Calculated properties

Mo(110)/a-Al2O3/Mo(110) stack with 6.2 extra O atoms per nm², interstitial Cl (2.2 Å into the amorphous Al2O3 from the electrode's outer plane; nearest its centre are Cl at 0.0 Å, Al at 2.2 Å and Mo at 2.5 Å) in a stack
functional: PBEsol on r2SCAN geometries
remark: atoms' shifts narrowly missed their lab check; one small model of the interface; the stack has a lower, rebuilt form; includes a wider rearrangement of the stack
defect-induced ΔE_B(O 1s) (initial state, one atom 2.8 Å from the defect center, higher of 2 distinct values there): -0.04 eV
initial-state shift in the 1s binding energy of one oxygen atom caused by the defect centered 2.9 Å away: -0.31 eV
initial-state shift in the 2p binding energy of one aluminum atom caused by the defect centered 2.9 Å away: -0.18 eV
initial-state O 1s BE shift due to the defect for the atom with the lower of 2 distinct values 3.0 Å from its center: -0.18 eV
defect-induced ΔE_B(O 1s) (initial state, one atom 3.0 Å from the defect center, higher of 2 distinct values there): 0.00 eV
initial-state shift in the 3d binding energy of one molybdenum atom caused by the defect centered 3.1 Å away: -0.14 eV